r2SCAN+U gives NiFeHfO₅ [P2₁/c, No. 14] a mean atomic volume of 10 Å³ per atom. r2SCAN+rVV10 predicts that platinum diphosphide [C2/c, No. 15] has a formation energy per atom of -0.7 eV per atom. r2SCAN gives AgCd₂AlO₄ [I-42m, No. 121] a mean atomic volume of 14 Å³ per atom. r2SCAN gives palladium dioxide [Pbcn, No. 60] a mean atomic volume of 10 Å³ per atom. r2SCAN+rVV10 predicts that Rh2Al2Bi [I4/mmm] has a calculated E_gap of 0.0 eV. the learned potential PET-MAD, at its own relaxed structure and not DFT's gives La₂BN₃ [Pmmn, No. 59] a V_0 (MLIP-relaxed structure) of 15.85 Å³ per atom, a MLIP formation energy (MLIP-relaxed structures) of -1.496 eV per atom and a MLIP energy above competing phases (MLIP-relaxed structures) of 89 meV atom⁻¹. r2SCAN predicts that Ba₃SrTi₂Tc₂O₁₂ [Pn-3m, No. 224] has a density of 6.40 g/cc, a formation energy with respect to competing phases of 7 meV atom⁻¹ and an E_coh per atom of 6.11 eV per atom. r2SCAN+rVV10 predicts that Sr2SnWO6 [R-3] has a magnetic moment per atom of 0.0 μ_B/atom. r2SCAN gives TiGe₃N₅ [Pnma, No. 62] a formation energy per atom of -0.5 eV per atom. r2SCAN+rVV10 predicts that NiBTe3 [R-3] has a density of 6.93 g/cc, a formation energy with respect to competing phases of 68 meV atom⁻¹, an E_coh per atom of 3.82 eV per atom and a DOS(E_F) of 0.28 per eV per atom. r2SCAN+U gives MnPoO3 [Pbca] a maximum atomic magnetic moment μ_max of 4.21 μB, a μ_0M_s of 0.00 T and an E(lowest non-FM order) − E(FM) of -16 meV per magnetic atom. Measurements on Cr2O3 (corundum, R-3c) find an ordered moment of 2.76 μB (for Cr). r2SCAN+U gives Cr2O3 [P321] a maximum atomic magnetic moment μ_max of 2.45 μB, a μ_0M_s of 0.00 T and an E(lowest non-FM order) − E(FM) of -86 meV per magnetic atom.